Simulation summary

| compound | symmetry | system | theory | remark | result |
|---|---|---|---|---|---|
| TaV<sub>2</sub>C<sub>3</sub> | P-6m2 | - | DFT (r2SCAN) | - | total magnetic moment per atom 0.38 μB per atom |
| Mo3SnS7Se | P3m1 | - | rVV10 | - | cell volume per atom 20.0 Å³ per atom |
| Li<sub>2</sub>MgHfSe<sub>4</sub> | P2/m | - | DFT (r2SCAN) | - | hole effective mass m<sub>h</sub>* harmonically averaged over directions 0.429 m0 |
| In<sub>5</sub>Ga<sub>2</sub>As<sub>7</sub> | R3m | - | PET-OMAD-S (machine-learned potential) | - | single-crystal elastic constant C44 22.97 GPa; ν<sub>H</sub> 0.289; empirical Vickers hardness estimate 3.992 GPa; isotropic aggregate V<sub>P</sub> 4.025 km/s; polycrystalline transverse sound velocity 2.193 km/s; Debye temperature from elastic constants 243.6 K |
| MgZnGe<sub>2</sub>O<sub>6</sub> | R3 | - | DFT-PBEsol | - | volumetric mass density 5.570 g/cm3; mean nearest-neighbour distance 1.903 Å; a-axis lattice constant 4.971 Å; c lattice constant 13.83 Å; mean nearest-neighbour (NN) distance of magnesium for a coordination number of 6 2.098 Å; mean nearest-neighbour (NN) distance of zinc for a coordination number of 6 2.153 Å |
| B2 ScRu | Pm-3m | - | DFT (r2SCAN) | - | density of states N(E) averaged over approximately E<sub>F</sub> ± 0.4 eV 0.859 states/eV per atom; maximum phonon frequency at Γ (simulation cell) 259.4 cm-1 |
| Mn3Fe2NiAl6 | Cmmm | - | MACE-MPA-0 (machine-learned potential) | - | cell volume per atom 12.5 Å³ per atom |
| Sc<sub>3</sub>Ag<sub>2</sub> | P-3m1 | - | DFT (r2SCAN) | - | ρλ along the c-axis 15.71 10⁻¹⁶ Ω m² |
| PbTe<sub>3</sub> | P4/mmm | - | PET-OMAD-S (machine-learned potential) | - | cell volume per atom 32.2 Å³ per atom |
| L12 PtNi3 | Pm-3m | - | RPA@PBEsol | doubtful: it includes the strain energy of another functional's geometry | heat of formation -0.09 eV atom⁻¹ |
| Pd<sub>3</sub>Ag | Pm-3m | - | DFT (r2SCAN) | - | cell volume per atom 15.4 Å³ per atom |
| Be2Cd2STe3 | Pmm2 | - | DFT (r2SCAN) | - | lowest q = 0 optical phonon frequency ν<sub>opt</sub> (minus sign if imaginary) 28.32 cm-1 |
| Y3Au2In | P4/mmm | - | hybrid DFT (HSE06) | - | calculated energy band gap 0.00 eV |
| AuAg | P-6m2 | - | DFT (r2SCAN) | - | Debye temperature from elastic constants 181.6 K |
| K<sub>2</sub>Li<sub>2</sub>PtO<sub>4</sub> | C2/m | +1% uniaxial strain along [001] | hybrid DFT (HSE06) | - | calculated energy band gap 3.15 eV |
| SrPtNi | Imma | - | DFT-PBEsol | - | heat of formation -0.47 eV atom⁻¹ |